DFT results

crystal  space group  theory  result
GaNbSc  P4/nmm  r²SCAN  mean Bader charge (Sc) 1.53 e; mean Bader charge (Nb) 0.15 e; mean Bader charge (Ga) -1.68 e
C6H4BrNO3  P21/c  r²SCAN+rVV10  mean Bader charge (C) 0.21 e; mean Bader charge (H) 0.15 e; mean Bader charge (O) -0.74 e; mean Bader charge (N) 0.25 e; mean Bader charge (Br) 0.08 e
Sn5Al2Ca5  C2/m  r²SCAN  mean Bader charge (Ca) 1.34 e; mean Bader charge (Al) 0.57 e; mean Bader charge (Sn) -1.56 e
Sn2CdBeP4  I-4  r²SCAN  mean Bader charge (Be) 1.61 e; mean Bader charge (Cd) 0.60 e; mean Bader charge (Sn) 1.03 e; mean Bader charge (P) -1.07 e
Al3V4Ti2N3  C2/c  r²SCAN  mean Bader charge (Ti) 1.40 e; mean Bader charge (V) 0.92 e; mean Bader charge (Al) -0.42 e; mean Bader charge (N) -1.75 e
Gd3O4Cl  Cmcm  r²SCAN  mean Bader charge (Gd) 2.12 e; mean Bader charge (O) -1.38 e; mean Bader charge (Cl) -0.84 e
ZnPd2Mg3Y3  P-62m  r²SCAN  mean Bader charge (Y) 1.55 e; mean Bader charge (Mg) 1.27 e; mean Bader charge (Pd) -2.76 e; mean Bader charge (Zn) -2.95 e
Mn2EuCa3O8  P4mm  r²SCAN+U  mean Bader charge (Ca) 1.59 e; mean Bader charge (Eu) 1.90 e; mean Bader charge (Mn) 1.94 e; mean Bader charge (O) -1.32 e
Co2Rb3F9  C2  r²SCAN+U  mean Bader charge (Rb) 0.92 e; mean Bader charge (Co) 1.95 e; mean Bader charge (F) -0.74 e
La6Sb2AsSe3  C2/m  r²SCAN+rVV10  mean Bader charge (La) 1.59 e; mean Bader charge (Sb) -1.66 e; mean Bader charge (As) -1.81 e; mean Bader charge (Se) -1.46 e
Sn2Au3Pd2  C2/m  r²SCAN  mean Bader charge (Pd) -0.23 e; mean Bader charge (Au) -0.38 e; mean Bader charge (Sn) 0.79 e
NbRuSn  P-62m  r²SCAN  mean Bader charge (Nb) 1.02 e; mean Bader charge (Ru) -1.01 e; mean Bader charge (Sn) -0.01 e
UNCl  P4/nmm  r²SCAN  mean Bader charge (U) 2.30 e; mean Bader charge (N) -1.55 e; mean Bader charge (Cl) -0.75 e
ZnSb2  P43212  r²SCAN+rVV10  mean Bader charge (Zn) 0.31 e; mean Bader charge (Sb) -0.16 e
FeCuBr2Cl2  P1  r²SCAN+U+rVV10  mean Bader charge (Cu) 0.68 e; mean Bader charge (Fe) 1.46 e; mean Bader charge (Br) -0.49 e; mean Bader charge (Cl) -0.59 e
Mg2TaPt9  P4/mmm  r²SCAN  mean Bader charge (Mg) 1.66 e; mean Bader charge (Ta) 1.88 e; mean Bader charge (Pt) -0.58 e
ZnY4C2S  P-6m2  r²SCAN  mean Bader charge (Y) 1.79 e; mean Bader charge (Zn) -1.09 e; mean Bader charge (C) -2.30 e; mean Bader charge (S) -1.46 e
HfYbRbF7  Cmcm  r²SCAN  mean Bader charge (Rb) 0.93 e; mean Bader charge (Yb) 1.77 e; mean Bader charge (Hf) 2.88 e; mean Bader charge (F) -0.80 e
FeSc2C2  Pnma  r²SCAN  mean Bader charge (Sc) 1.63 e; mean Bader charge (Fe) 0.15 e; mean Bader charge (C) -1.71 e
Pt2RhSn  P4/mmm  r²SCAN  mean Bader charge (Pt) -0.50 e; mean Bader charge (Rh) -0.14 e; mean Bader charge (Sn) 1.14 e
C6H4BrNO2Pb  C2/c  r²SCAN+rVV10  mean Bader charge (N) -1.34 e; mean Bader charge (H) 0.12 e; mean Bader charge (Pb) 1.33 e; mean Bader charge (C) 0.45 e; mean Bader charge (O) -1.27 e; mean Bader charge (Br) -0.63 e
YLa3Sb3  C2  r²SCAN+rVV10  mean Bader charge (La) 1.29 e; mean Bader charge (Y) 1.57 e; mean Bader charge (Sb) -1.81 e
Na2Ni(PO4)F  P21/c  r²SCAN+U  mean Bader charge (Na) 0.89 e; mean Bader charge (Ni) 1.42 e; mean Bader charge (P) 3.87 e; mean Bader charge (O) -1.57 e; mean Bader charge (F) -0.81 e
Sn6PSe3S2  C2/m  r²SCAN+rVV10  mean Bader charge (Sn) 0.95 e; mean Bader charge (P) -1.03 e; mean Bader charge (Se) -0.88 e; mean Bader charge (S) -1.02 e